Simulation summary

Ba4P2IBr (space group P2/m) by HSE06 hybrid DFT => formation energy -1.72 eV per atom
Pb2CaBr2Cl4 (space group Cm) by r2SCAN+rVV10 => formation energy -1.80 eV per atom
intermetallic Nb2Mn (space group I4/mcm) by HISS => volume 17.5 Å³ per atom
ZrPtS4 (space group Cm) by r2SCAN+D3(BJ) => volume 20.0 Å³ per atom